| Crystal | System | Functional | Remark | Result |
|---|---|---|---|---|
| AlHCl2(ads) → AlCl2(ads) + H(ads) on Al/Cu-terminated η2-CuAl(001) in the b < c < a axis setting | - | optB88-vdW//rev-vdW-DF2 | the same calculation in rev-vdW-DF2 missed its lab check | activation barrier relative to the adsorbed reactant 0.83 eV; energy of the activated complex relative to the reactant in the gas phase -1.33 eV |
| surface reaction SiH$_{2}$Cl$_{2}$* → SiH$_{2}$Cl* + Cl* over NiSi(111) (Ni/Si termination) at a Me-amd coverage of 1.9 per nm² | 1.54 nm² cell, Me-amd: N,N'-dimethylacetamidinate | optB88-vdW//rev-vdW-DF2 | the same calculation in rev-vdW-DF2 missed its lab check on clean surfaces' barriers; an adsorbed state may be short-lived; the search may have missed a lower arrangement of the layer; getting through the layer probably has a higher barrier; an earlier saddle may be higher; the top lies below the separated reactants or products | activation barrier relative to the adsorbed reactant -0.02 eV |
| reaction Ru(Me-amd)2(CO)2* → Ru(Me-amd)2(CO)* + CO* on Al-terminated RuAl(100) precovered with 1.9 Me-amd per nm² | 1.61 nm² cell, Me-amd: N,N'-dimethylacetamidinate | rev-vdW-DF2 | this method missed its lab check on clean surfaces' barriers; DFT didn't follow the whole path | activation barrier relative to the adsorbed reactant 0.83 eV; ΔΔE_TS (covered − clean, each vs. gas phase) 0.16 eV |
| HCOOH* decomposition to HCOO* and H* on the (211) face of iridium carrying 1.6 acetylacetonate groups per square nanometer | 1.82 nm² cell, acac: acetylacetonate | rev-vdW-DF2 | this method missed its lab check on clean surfaces' barriers; the layer rearranges into a lower form than its reference; the layer has a lower arrangement that the search missed; counts from the reactant's rearranged layer; the top may be too high, as its layer is in a higher form than the reactant's; the search may have missed a lower arrangement of the layer | activation barrier relative to the adsorbed reactant 0.31 eV; reverse activation barrier from the separately adsorbed products 1.57 eV |
| the reaction SiH2I2* → SiHI2* + H* on Si-terminated IrSi(011) (axes b < a < c) precovered with 19.1 Ir per nm² | 1.57 nm² cell | rev-vdW-DF2 | this method missed its lab check on clean surfaces' barriers; it may split as it lands; the saddle has no imaginary mode on a rigid slab; the surface itself rearranges | activation barrier relative to the adsorbed reactant 0.24 eV |
| the reaction HCOOH* → CHOH* + O* on Ru(0001) precovered with 5.9 Cl per nm² | 1.02 nm² cell | rev-vdW-DF2 | this method missed its lab check on clean surfaces' barriers | activation barrier relative to the adsorbed reactant 1.07 eV; ΔΔE_TS (covered − clean, each vs. gas phase) 0.48 eV |
| decomposition of surface-bound CH$_{3}$CH$_{2}$I to surface-bound CH$_{2}$CH$_{2}$I and H on Mo(110) with 10.7 coadsorbed CO per nm² | surface cell area 1.12 nm² | rev-vdW-DF2 | this method missed its lab check on clean surfaces' barriers; the barrier may be too high, as the path starts above the reactants' lowest state; further bonds break past the saddle | activation barrier relative to the adsorbed reactant 1.16 eV; reverse activation barrier from the separately adsorbed products 0.35 eV; energy of the activated complex relative to the reactant in the gas phase 0.72 eV |
| elementary step Si$_{3}$H$_{8}$* → SiH$_{3}$SiHSiH$_{3}$* + H* on the Si termination of tetragonal WSi$_{2}$(112) at 8.0 nm⁻² Cl precoverage | surface cell area 1.24 nm² | r²SCAN+rVV10//rev-vdW-DF2 | the same calculation in rev-vdW-DF2 missed its lab check on clean surfaces' barriers; the surface itself rearranges; the layer rearranges into a lower form than its reference; the layer has a lower arrangement that the search missed; counts from the reactant's rearranged layer; the top may be too high, as its layer is in a higher form than the reactant's; may include a further rebuilding of the surface | activation barrier relative to the adsorbed reactant 1.68 eV |